DFT results

| Compound | Symmetry | Case | Functional | Remark | Result |
|---|---|---|---|---|---|
| quartz (SiO2) | #154 | interstitial potassium (K_i), charge 0, spin 1/2, about C1 symmetry, nucleus: Si with 4 O at 1.68 to 1.75 Å, with the most spin | r²SCAN on HSE06 geometries | this charge is never the stable one | net unpaired spin inside the atomic Voronoi polyhedron 0.569 electrons |
| monoclinic HfO2 | P21/c | S on O's site next to Ti on Hf's site, charge +2, on the O site with 3 Hf at 2.04 to 2.14 Å, atom: O with 1 S at 1.68 Å, 1 Ti at 2.19 Å and 2 Hf at 2.22 to 2.26 Å, 1.7 Å from the defect | r2SCAN | - | QTAIM atomic charge of O in the ground state -1.20 e; shift in the QTAIM atomic charge of O from its value in the defect-free crystal 0.09 e |